First-principles data

BaLaAlS4 (space group P21/m) by PBEsol => m<sub>e</sub>* 0.66 mₑ